DFT results

crystal & symmetry & system & theory & remark & result \\
\hline
W3 adsorbed on single-layer 1T-HfS2 & - & lowest-energy geometry found, no chemical reaction with the support & r²SCAN+rVV10 & this method missed its lab check; rests on an intact structure that is metastable against reacting with the surface & binding energy per atom against isolated adatoms (positive if bound) 0.25 eV; energy to detach one atom as an isolated adatom 1.50 eV; energy per atom relative to the bulk metal 3.77 eV; binding energy per atom against free atoms (positive if bound) 4.58 eV \\
InGaZnO4 (amorphous) & - & O atom (bonded to 2 In and 1 Ga; 3.59 Å from the defect) at interstitial H (charge -1; as a hydroxyl; nearest metals Zn at 2.3 Å, Zn at 2.5 Å, Ga at 2.6 Å, Zn at 2.6 Å and Ga at 2.7 Å) & r2SCAN meta-GGA & such values missed their lab check; a learned potential made the glass; metals trap two of the electrons, and in HSE06 such forms are almost never as stable as charge +1 & quadrupole coupling C_Q of ¹⁷O 5.14 MHz; field-gradient asymmetry η 0.57 \\
thermal ALD of TiAl on Al-terminated γ-TiAl(110) from Ti(N(CH3)2)2Cl2, then Al(N(CH3)2)3, then H2 & - & doses: 10 Pa for 2 s then 100 Pa for 10 s then 100 Pa for 10 s, with 5 s purges & a mean-field microkinetic model on RPBE//rev-vdW-DF2 (worse than guessing on published processes) & this model missed its lab check; growth from the precursor alone may be false; the model has no sink for the precursor's carbon, so any that stays limits growth; saturation is unsure, as dense layers rebuild the surface; no growth of TiAl, with solid TiC favoured; that may be false, as this functional puts deposition too far uphill & net Al growth per cycle (100 °C) 0.00 atoms/nm²; net Ti growth per cycle (100 °C) 0.00 atoms/nm²; net Al growth per cycle (200 °C) 0.00 atoms/nm²; net Ti growth per cycle (200 °C) 0.00 atoms/nm²; net Al growth per cycle (300 °C) 0.00 atoms/nm²; net Ti growth per cycle (300 °C) 0.00 atoms/nm² \\
α-aluminium oxide & R-3c, no. 167 & Ge-H pair (Ge_Al–H_i), charge +1, spin 1/2, about C1 symmetry, nucleus: Ge with 5 O at 1.82 to 2.14 Å, part of the defect and with the most spin & HSE06 hybrid DFT & this charge is never the stable one & quadrupole coupling eQVzz/h of ⁷³Ge 29.8 MHz; field-gradient asymmetry η 0.56; net spin on the atom (in its Voronoi cell) 0.417 electrons; net s spin on the atom (in its PAW sphere) 0.373 electrons; net p spin on the atom (in its PAW sphere) 0.053 electrons; net d spin on the atom (in its PAW sphere) 0.001 electrons \\
α-cristobalite SiO2(101) with 4.9 single silanols per nm² & - & adsorbed product of the step O-SiMe3* + O3 → O-SiMe2(OOOMe)* (earlier: SiMe3(NMe2) binds at O-H and loses NMe2 as HNMe2), coverage 0.61 per nm² & r²SCAN on r²SCAN+rVV10 geometries & the product may have lower forms & shift of the vacuum level by the adsorbate (relative to the adsorbate-free surface) -0.43 eV \\
Si(100)-(2×1), with one Cl on each dimer atom & - & etch step (*Si)2(*SiCl)Si• + BCl3(g) → (*Si)2(*SiCl)SiCl + BCl2(g) (the dangling bond taking Cl from BCl3), 1.18 nm² cell & HSE06-D3(BJ)//r²SCAN+rVV10 & not checked against measurements & adsorption energy before reaction (negative if bound) -0.39 eV; reaction energy (from the separated reactants to the separated products) 0.91 eV; reaction energy (from the separated reactants to the adsorbed products, before desorption) 0.64 eV; desorption energy of the gaseous product 0.27 eV \\
indium gallium oxide (amorphous, 1 In per 1 Ga) & - & In atom (bonded to 5 O at 2.10 to 2.15 Å), quenched sample no. 2, free of defects & HSE06 on r²SCAN geometries & such values missed their lab check, which had only other elements; a learned potential made the glass & quadrupole coupling C_Q of ¹¹⁵In -161 MHz \\
a free-standing (001) film of 4 cation layers cut from polar orthorhombic (Pca21) Hf0.5Zr0.5O2 & - & polar axis c, Hf and Zr in alternate planes, with 2 H2O taken up on each face per 26 Å² cell, faces named by its polarization as cut & r²SCAN+rVV10 & not checked against measurements; the film left that phase as it relaxed, and what it became depends on the search & mean cation Bader charge in cation layer 1 (counted from the polarization's positive face) 2.69 e; mean cation Bader charge in cation layer 2 (counted from the polarization's positive face) 2.67 e; mean cation Bader charge in cation layer 3 (counted from the polarization's positive face) 2.67 e; mean cation Bader charge in cation layer 4 (counted from the polarization's positive face) 2.69 e \\
O-precovered Ru(0001) (5.9 O per nm²) with adsorbed CO2 & - & slab cell with a surface area of 1.02 nm² & r²SCAN+rVV10//rev-vdW-DF2 & the same calculation in rev-vdW-DF2 missed its lab check on clean surfaces & adsorption energy (negative if bound) -0.49 eV \\
amorphous oxide with a metal composition of In:Ga:Zn = 1:1:4 & - & O atom (bonded to 1 In and 3 Zn; 3.20 Å from the defect) at interstitial H (charge +1; as a hydroxyl; nearest metals Zn at 2.5 Å, In at 2.6 Å, Ga at 2.7 Å, In at 2.8 Å and Zn at 2.9 Å) & r2SCAN meta-GGA & not checked against measurements; a learned potential made the glass; without the cell's charged background, about 0.2 eV higher per unit of positive charge; with the core hole its sign may differ & initial-state O 1s binding-energy shift (relative to its element's mean in the defect-free film) 0.03 eV; initial-state O 1s binding-energy shift (relative to the same atom without the defect) 0.03 eV \\
interstitial Al in amorphous Ta4N & - & atom relaxed after insertion at the largest voids, unweighted mean over sites & RPBE on r²SCAN geometries & not checked against measurements; a learned potential made the glass & solution energy (against bulk Al) -0.33 eV \\
dissociative ionization of gaseous GeO(OH)2 to GeO(OH)⁺ + OH + 2e⁻ by electron impact & - & - & CCSD(T)//ωB97X-D3(BJ) & not checked against measurements & thermochemical threshold energy at 0 K 13.26 eV \\